r²SCAN+rVV10 predicts that Sr2CdS3 in P-3m1, #164 has an E_b (hydrogenic donor) of 23.6 meV, an effective donor Bohr radius a_D of 21.0 Å and a total (electronic + ionic) dielectric constant ε_0 for screening of a point charge of 14.4.
DFT (r2SCAN) gives Sr2Pb5Cu2S8 in P-1, #2 an E_b (hydrogenic donor) of 0.4 meV, an effective donor Bohr radius a_D of 155.9 Å and a total (electronic + ionic) dielectric constant ε_0 for screening of a point charge of 111.8.
r²SCAN+rVV10 predicts that In3AsSe3 in Pmm2 has an E_b (hydrogenic donor) of 10.6 meV, an effective donor Bohr radius a_D of 54.9 Å and a total (electronic + ionic) dielectric constant ε_0 for screening of a point charge of 12.4.
DFT (r2SCAN) gives lead sesquioxide in R-3, #148 an E_b (hydrogenic donor) of 158.6 meV, an effective donor Bohr radius a_D of 3.6 Å and a total (electronic + ionic) dielectric constant ε_0 for screening of a point charge of 12.7.